DFT results

Pt2CuAl (#65); PBEsol (remark: without LO-TO splitting); highest Γ-point phonon frequency: 280 cm-1
Mo15Co (Pm-3m), +1.5% uniaxial strain along [111]; PBEsol; a: 6.237 angstrom; crystal density: 10.26 g/cm3; average nearest-neighbour interatomic distance: 2.688 angstrom; d_min(Co–first shell): 2.690 angstrom; maximum distance from Co to its first-shell neighbors: 2.737 angstrom; strain averaged over the two transverse directions: -0.478 %